[optB88-vdW//rev-vdW-DF2] CH3* on Al/Sc-terminated Al3Sc(111) bearing 2.5 pre-adsorbed N,N′-dimethylacetamidinate (Me-amd) ligands per nm², 2.03 nm² cell, Me-amd: N,N'-dimethylacetamidinate (remark: the same calculation in rev-vdW-DF2 missed its lab check on clean surfaces): E_ads (negative if bound) = -2.00 eV
[HISS] Al-vacancy defect near the interface between Al2O3 and Al0.25Ga0.75N(0001), 6.0 Å into Al0.25Ga0.75N from interface 1, Ga-polarity (0001) face of Al0.25Ga0.75N touching Al2O3, 4 bonds to N (remark: one site in one model; a broken-symmetry spin state; the same calculation in HSE06 missed its lab check): U_eff = E(q+1) + E(q−1) − 2E(q) at q = 0 = 0.20 eV
[r2SCAN+rVV10] ferroelectric Pca2_1 HfO2(001) film sandwiched between Zr(0001) electrodes under short-circuit conditions, 8 cation planes thick, hcp Zr strained to fit the film, abrupt single-domain model, polarization counted from cubic fluorite, at the interface that the polarization points away from (remark: not checked against measurements; the electrode is strained by up to 7.1%; an electrode reconstructed): interfacial O–Zr contact density (O in the film, Zr in the electrode) = 25.5 per nm², shortest O(film)–Zr(electrode) distance = 2.16 Å, average contact length d_avg from oxygen in the film to zirconium in the electrode = 2.31 Å, interfacial Hf–Zr contact density (Hf in the film, Zr in the electrode) = 34.4 per nm², shortest Hf(film)–Zr(electrode) distance = 2.94 Å, average contact length d_avg from hafnium in the film to zirconium in the electrode = 3.55 Å
[HSE06-D3(BJ)//r2SCAN+rVV10] Ge(111) with one H bonded to every outermost Ge atom, etch step (*Ge)GeCl3 + Cl(g) → *Ge• + GeCl4(g) (Cl• breaking the last Ge-Ge back bond), 1.25 nm² surface cell (remark: this method missed its lab check on barriers; a barrierless path may exist; any barrier to the etchant's arrival is left out; its electronic state is in doubt; semilocal DFT tends to lower or remove radicals' barriers; the saddle covers only a later part of the step): Ea from the initial state of the path = 0.28 eV, overall barrier height with desorption, max(Ej − Ei) for state j after state i = 0.65 eV
[r2SCAN on r2SCAN+rVV10 geometries] hydroxylated hexagonal La2O3(0001), with 10.0 OH per nm², O atom (in C7H12HfNO; bonded to H and Hf, and to La of the surface; accepting an H bond from O) of the adsorbed product of the step O-Hf(C5H5)(NMe2)2* + H2O → O-Hf(C5H5)(NMe2)(OH)* + HNMe2 (earlier: HfCp(NMe2)3 binds at O-H and loses NMe2 as HNMe2), coverage 0.83 per nm² (remark: one of several forms of this termination; the surface is metastable, as it has a lower form; the product may have lower forms; a little less sure, as it converged slowly): atoms-in-molecules (AIM) charge on O with the core vacancy present and its charge counted = -0.81 e, adsorbate's uptake of Bader electrons in response to core ionisation (overstates the charge transfer) = 0.19
[ωB97M-V//ωB97X-D3(BJ)] gaseous As(NH2)(OtBu)2, name: aminobis(tert-butoxy)arsine (remark: the ion is at best metastable): As 4p character of the excess-electron orbital in the relaxed anion = 71 %, O 2p character of the excess-electron orbital in the relaxed anion = 14 %, N 2p character of the excess-electron orbital in the relaxed anion = 10 %, r_rms (added-electron orbital, anion at its optimized geometry) = 1.8 Å
[HISS] Ga vacancy near the Al2SiO5/GaN(0001) interface, 6.1 Å into GaN from interface 1, Ga-polarity (0001) face of GaN touching Al2SiO5, 4 bonds to N (remark: one site in one model; a broken-symmetry spin state; the same calculation in HSE06 missed its lab check): U_eff = E(q+1) + E(q−1) − 2E(q) at q = 0 = 0.53 eV
[r2SCAN on r2SCAN+rVV10 geometries] AlN(10-10) slab with each top Al terminated by a single OH and each top N by a single H, surface O atom (bonded to Al, and to Al of the adsorbate; 0.1 Å below the adsorbate-free surface's top heavy atom) beside intact adsorbed AlCl3, adsorbate coverage of 1.08 per nm² (remark: the surface is metastable, as it has a lower form; a bond of the surface opens): Bader effective charge of oxygen in the ground state = -1.64 e, atoms-in-molecules (AIM) charge on O with the core vacancy present and its charge counted = -0.91 e
[r2SCAN with half a core hole] amorphous In-Ga-Zn-O (In:Ga:Zn = 4:2:3), O atom (neighbours Zn at 1.86 Å (which has 4 O), In at 2.04 Å (6 O), In at 2.05 Å (5 O)), sample 6, generated by quenching, no defect introduced, smeared by 1 eV, energy axis anchored to the peak position measured for ZnO (remark: not checked against measurements; a learned potential made the glass): σ_peak (O K-edge absorption, 1st of 4 peaks) = 1.03 Mb, O K-edge absorption cross section at the 2nd of 4 peaks = 0.92 Mb, σ_peak (O K-edge XAS, peak 3 of 4) = 0.98 Mb, maximum cross-section of the 4th of 4 peaks in the O K-edge absorption spectrum = 0.58 Mb
[LDA on r2SCAN+rVV10 geometries] free-standing TiO2(110) thin film (rutile, P42/mnm, 6 cation layers), 2×1 cell, bare, 2 Dy on Ti sites and 1 O vacancy per 38 Å² cell, dopants in the outermost cation layer (remark: not checked against measurements; includes a lasting rearrangement of the host): solution energy (taking up bixbyite Dy2O3 and giving off rutile TiO2) = 0.300 eV per Dy, change in vacuum-level offset upon doping (face nearer the dopants minus far face) = -0.49 eV
[LAK on r2SCAN geometries] amorphous oxide of In and Ga in the atomic ratio 1:1, In atom (neighbours O at 2.04, 2.07 and 2.20 Å; nearest metal Ga at 3.03 Å; 1.58 Å from the defect) with the most spin in its sphere at an O vacancy with one H 3.2 Å away (charge 0; as H on metal; the missing O was bonded to 1 In and 2 Ga; the metals nearest to the vacant site are In at 1.6 Å, Ga at 2.0 Å, Ga at 2.7 Å, Ga at 3.5 Å and In at 3.7 Å) (remark: not checked against measurements; a learned potential made the glass; the isotropic part lacks core polarization; this form is never the stable one in HSE06): isotropic part of the ¹¹⁵In hyperfine tensor = 5083 MHz, ¹¹⁵In HFCC (smallest-magnitude principal component) = 4965 MHz, intermediate-magnitude principal value of the ¹¹⁵In hyperfine tensor = 4968 MHz, ¹¹⁵In A-tensor principal value (largest by absolute value) = 5316 MHz
[r2SCAN-D4/SMD//B3LYP-D4] reaction SiF3(SiH(SiH3)2) + H2O2 → SiF3(OSiH(SiH3)2) + H2O in aqueous solution, pure water as a continuum only, non-dissociated solutes at 1 mol/L (remark: checked against only a few measurements): G(products) − G(reactants) at 25 °C = -502.1 kJ mol⁻¹
[HSE06 on r2SCAN geometries] amorphous In-Ga oxide (In:Ga = 1:2), O atom (bonded to 3 Ga at 1.86 to 1.92 Å), defect-free, quenched sample 6 (remark: such values missed their lab check; a learned potential made the glass): ¹⁷O quadrupole coupling constant (C_Q) = 6.48 MHz
[r2SCAN+rVV10 on r2SCAN geometries] interstitial Pt in amorphous HfO2, +1 charge state, Fermi level at the middle of the gap, averaged over supercells using the most stable site in each (remark: not checked against measurements; a learned potential made the glass; the glass settled further in some cells): solution energy relative to bulk Pt = 2.66 eV, solution energy relative to an isolated Pt atom = -3.45 eV
[r²SCAN] amorphous In-Ga-Zn-O (In:Ga:Zn = 1:2:1), Ga atom (neighbours O at 1.83, 1.92, 1.94 and 1.99 Å; H at 1.70 Å; nearest metal Ga at 2.97 Å; 1.7 Å from the defect) at an O vacancy holding two H (charge 0; as two H on metals; the missing O was bonded to 2 In, 1 Ga and 1 Zn; nearest metals Zn at 2.1 Å, In at 2.2 Å, Ga at 2.3 Å, In at 2.4 Å and In at 3.3 Å) (remark: not checked against measurements; a learned potential made the glass; with the core hole its sign may differ): initial-state gallium 1s core-electron binding energy minus its mean value in the film without defects = -0.15 eV, initial-state ΔBE(Ga 1s) vs. the same atom without the defect = 0.03 eV
[r2SCAN+rVV10//rev-vdW-DF2] elementary step HCHO(ad) → HCO(ad) + H(ad) on acac-modified Rh(111) (ligand density 1.9 nm⁻²), 1.57 nm² cell, acac: acetylacetonate (remark: the same calculation in rev-vdW-DF2 missed its lab check on clean surfaces' barriers; the slab's lower magnetic state isn't used; the clean surface's cell may differ in width): TS energy shift, covered minus clean surface, gas-referenced = 0.04 eV
[transition-state theory on r2SCAN+rVV10] amorphous As2Se3, one NH3 molecule, at one cell's bottleneck, centred 2.27 Å from the nearest atom of the undisturbed glass, closest contact H to Se 2.64 Å (remark: not checked against measurements; a learned potential made the glass; a lower path may be missing; uncertain by an order of magnitude or more; a real film may be far more permeable): log₁₀ gas permeability in mol·m/(m²·s·Pa), that cell, dilute limit, 200 °C = -19.6, log₁₀ gas permeability in mol·m/(m²·s·Pa), that cell, dilute limit, 400 °C = -18.1
[r²SCAN] amorphous In-Ga-Zn oxide (In:Ga:Zn = 3:1:1), In atom (bonded to 4 O; to 5 O without the defect; 2.58 Å from the defect) at an O vacancy (charge +2; the missing O was bonded to 4 In; nearest metals In at 2.2 Å, In at 2.6 Å, In at 2.7 Å, In at 3.1 Å and In at 3.6 Å) (remark: such values missed their lab check, which had only other elements; a learned potential made the glass): ¹¹⁵In quadrupolar coupling constant C_Q = 289 MHz, EFG asymmetry parameter η = 0.40
[rev-vdW-DF2] reaction Si3H8* → SiH3SiHSiH3* + H* on Si-terminated CoSi2(111) precovered with 2.7 Me-amd per nm², 1.49 nm² cell, Me-amd: N,N'-dimethylacetamidinate (remark: this method missed its lab check on clean surfaces' barriers; the layer rearranges into a lower form than its reference; the layer has a lower arrangement that the search missed; the surface itself rearranges; the layer rearranges into a higher form than its reference, and a lower one may exist): reverse activation energy relative to the separately adsorbed products = 1.07 eV
[RPBE//rev-vdW-DF2] Si2H6 adsorbed on the Si-terminated (10-12) face of TaSi2 after preadsorption of 7.9 CH3 species per nm², surface cell area 1.53 nm² (remark: the same calculation in rev-vdW-DF2 missed its lab check on clean surfaces; the surface itself rearranges; an adsorbed state may be short-lived; it may split as it lands; the layer has a lower arrangement that the search missed): E_ads (negative if bound) = 0.22 eV
[B3LYP-D4/C-PCM with no outer waters] [Sn(HSO4)(SO4)(OH)(H2O)3](aq), octahedral, singlet, ligand bound by 2 sulfuryl O, protonated at sulfuryl O; ligand, in any protonation state: sulfate: highest vibrational wavenumber in the harmonic approximation = 3764 1/cm
[RPBE] a single Bi adatom on Pd(100) (remark: the same calculation in r2SCAN+rVV10 missed its lab check on barriers; the program warned about an electronic state; the slab's magnetism may be an artefact): lowest hopping diffusion barrier = 0.921 eV, E_exch, barrier for swapping with a top-layer atom = 0.979 eV
[r2SCAN+rVV10] β-Si3N4(0001) functionalized with NH2 at 6.0/nm² and NH at 6.0/nm², band of the Si-N stretch of NH2 bonded to Hf and Si (mixed with the Si-N stretch of NH bonded to Hf and Si; symmetric Si-N stretch of N bonded to Hf and two Si; the higher in wavenumber of 2 such; 2 modes per cell) at the reacting site after the step N-H* + N-HfCl3* → (N)2HfCl2* + HCl (earlier: HfCl4 binds at N-H and loses Cl as HCl), cell area 1.5 nm² (remark: the product may have lower forms): ⟨d⟩ of the stretching bonds = 1.751 Å, Cartesian force constant of the bonded pair projected onto the bond axis = 17.9 eV/Å², proportion of the band due to the named motion = 43 %
[r²SCAN] zincblende AsGa (space group F-43m, No. 216), C_As-Ga_As complex, net charge +1 e (remark: such values missed their lab check; the ground state's spin is unsure; one k-point can split like atoms by about 0.3 eV): initial-state contribution to the As 3d XPS binding-energy shift from the pristine crystal, averaged over 2 atoms 3.3 Å from the defect centre = 0.29 eV, initial-state contribution to the As 3d XPS binding-energy shift from the pristine crystal, averaged over 2 atoms 4.5 Å from the defect centre = 0.34 eV, initial-state contribution to the As 3d XPS binding-energy shift from the pristine crystal, averaged over 2 atoms 5.1 Å from the defect centre = 0.04 eV, initial-state contribution to the As 3d XPS binding-energy shift from the pristine crystal, averaged over 2 atoms 5.2 Å from the defect centre = 0.01 eV, initial-state contribution to the As 3d XPS binding-energy shift from the pristine crystal, averaged over 2 atoms 5.4 Å from the defect centre = 0.37 eV, As 3d binding energy shift relative to defect-free bulk in the initial-state approximation (single atom 5.9 Å from the defect centre) = -0.01 eV